NbO₅Sb in Cc, no. 9 / MACE-MPA-0 (machine-learned potential) / volume per atom: 12 Å^3/atom